DFT results

| Crystal | Symmetry | Functional | Result |
|---|---|---|---|
| NaZnPO4 | Cmcm | PBEsol | net magnetic moment μ 0.00 μ_B/atom |
| Mn2FeAsO8 | Cmmm | r²SCAN+U | V/N 9.5 Å³/atom |
| SrCuScSe3 | P2_1/m | HSEsol | calculated minimum direct band gap 1.24 eV; density 5.26 g cm⁻³; E_compound − E_competing phases 5 meV per atom |
| La4Ga9Ge | Amm2 | r2SCAN | density 6.68 g cm⁻³; E_compound − E_competing phases 1 meV per atom; DOS at E_F 0.25 per eV per atom |